When 1L bismuth oxychloride supported on rhodium(111) is calculated with r2SCAN+rVV10 with HSE06 band edges (remark: this method failed a lab check: a barrier's change between two contacts, against spectra), the Schottky barrier height for electrons is -0.212 eV. We ran HSE06 on Rb2NiBr2Cl2 (Cmmm) and found that its calculated minimum vertical gap between the valence and conduction bands is 2.88 eV. We ran r²SCAN on Sr2Pt3AuGa4 (P-4m2) and found that its magnitude of the Au quadrupole coupling constant is 263 MHz and its highest pure quadrupole resonance frequency of gold is 132 MHz. We ran r2SCAN + SOC on Y2FeNi9 (Cmmm, orthorhombic) and found that its magnetocrystalline anisotropy coefficient is 0.061 MJ/m³, its magnetocrystalline anisotropy energy is 0.020 meV per magnetic atom, its anisotropy field is 0.35 T, its magnetic hardness parameter is 0.62 and its BH_max limit is 39 kJ/m³. When C at the O position (CO) in alpha-quartz-type boron arsenate (6c position, (x, y, z) = (0.13, 0.72, 0.29), growth chemical potentials minimizing the defect's E_form) is calculated with r2SCAN with HSE06 band edges, the formation energy at the VBM for charge state +3 is -0.53 eV. When PtAl4Ge (P4/mmm, tetragonal) is calculated with r²SCAN, the EFG tensor eigenvalue Vzz for Pt is 7.90 ×10²¹ V/m² and the Pt quadrupolar asymmetry parameter ηQ is 0.00. We ran r2SCAN with HSE06 band edges on the Zn self-interstitial (Zn_{i}) in clinopyroxene zinc metasilicate (C2/c, monoclinic) (Δμ at the growth limit of lowest defect ΔHf) (remark: further charges may be stable) and found that its energy of defect formation with the Fermi level at the gap centre is 0.63 eV. When InGaSb2(100) [zincblende (110)] on lead bromide (100) is calculated with r2SCAN+rVV10 with HSE06 band edges (remark: this method missed its lab check), the conduction-band edge of InGaSb2 above that of PbBr2 is -0.46 eV.